Computed values

DFT-LDA gives wurtzite InAs ((11-20) biaxial strain, ε = -1.2%) a relative change in the (11-20) interplanar spacing of 1.030 %.
DFT (PBE) predicts that NiPt (P3m1) ((11-20) biaxial strain, ε = -0.8%) has a relative change in the (11-20) interplanar spacing of 0.709 %.
DFT (PBEsol) gives CuPt-ordered Ga2AsSb (R3m) ((11-20) biaxial strain, ε = +1.6%) a relative change in the (11-20) interplanar spacing of -0.893 %.
DFT (PBE) gives In2GaAlSb4 (P3m1) ((11-20) biaxial strain, ε = -3.6%) a relative change in the (11-20) interplanar spacing of 2.895 %.
DFT (PBEsol) predicts that CoPdNi (P3m1) (+1.5% biaxial strain in the (11-20) plane) has a relative change in the (11-20) interplanar spacing of -1.028 %.
DFT (PBEsol) gives CaCu5-type LaNi5 (P6/mmm) ((11-20) biaxial strain, ε = -1.5%) a relative change in the (11-20) interplanar spacing of 1.536 %.
DFT (PBEsol) gives CoPt3Cu2 (P3m1) ((11-20) biaxial strain, ε = -3%) a relative change in the (11-20) interplanar spacing of 2.973 %.
DFT (PBE) gives InAl3P4 (P3m1) ((11-20) biaxial strain, ε = +3%) a relative change in the (11-20) interplanar spacing of -1.705 %.
DFT (PBEsol) gives Cd2Zn6S5Se3 (P3m1) (+0.5% biaxial strain in the (11-20) plane) a relative change in the (11-20) interplanar spacing of -0.454 %.
DFT (PBE) gives TiCoGe (P-62m) ((11-20) biaxial strain, ε = -1.2%) (remark: doubtful) a relative change in the (11-20) interplanar spacing of 1.142 %.
DFT (PBE) predicts that Hg4S2SeTe (P3m1) ((11-20) biaxial strain, ε = -3%) has a relative change in the (11-20) interplanar spacing of 3.566 %.
DFT (PBE) gives InCrO3 (R3c) (+2% biaxial strain in the (11-20) plane) a relative change in the (11-20) interplanar spacing of -1.709 %.
DFT (PBEsol) predicts that Cs2CuScCl6 (P-3m1) ((11-20) biaxial strain, ε = -1.5%) has a relative change in the (11-20) interplanar spacing of 1.111 %.
DFT (PBE) gives wurtzite HgTe (P63mc) (+2.4% biaxial strain in the (11-20) plane) a relative change in the (11-20) interplanar spacing of -2.067 %.
DFT (PBEsol) gives GeSiC2 (R3m) (+0.5% biaxial strain in the (11-20) plane) a relative change in the (11-20) interplanar spacing of -0.160 %.
r2SCAN meta-GGA gives Ti7C3N4 (R3m) (+0.75% biaxial strain in the (11-20) plane) a relative change in the (11-20) interplanar spacing of -0.397 %.
DFT (PBEsol) gives Mg2CdZn3O6 (P3m1) (+2.4% biaxial strain in the (11-20) plane) a relative change in the (11-20) interplanar spacing of -1.802 %.
DFT (PBE) predicts that ZrWMo2N4 (P-3m1) ((11-20) biaxial strain, ε = -1.5%) has a relative change in the (11-20) interplanar spacing of 1.166 %.
PBE+D3(BJ) gives PdTeSe (P3m1) ((11-20) biaxial strain, ε = -1%) a relative change in the (11-20) interplanar spacing of 1.054 %.
r2SCAN meta-GGA predicts that TaSi5C6 (P3m1) (-0.8% biaxial strain in the (11-20) plane) has a relative change in the (11-20) interplanar spacing of 0.323 %.
r2SCAN meta-GGA gives Mg2In2O5 (P63/mmc) ((11-20) biaxial strain, ε = -2%) a relative change in the (11-20) interplanar spacing of 2.248 %.
DFT (PBEsol) gives InSn (P63/mmc) (+0.5% biaxial strain in the (11-20) plane) a relative change in the (11-20) interplanar spacing of -0.775 %.
r2SCAN meta-GGA predicts that ZrMo3C2N2 (P-3m1) ((11-20) biaxial strain, ε = +1%) has a relative change in the (11-20) interplanar spacing of -0.762 %.
DFT (PBE) gives InGaN2 (P3m1) ((11-20) biaxial strain, ε = +1.5%) a relative change in the (11-20) interplanar spacing of -1.033 %.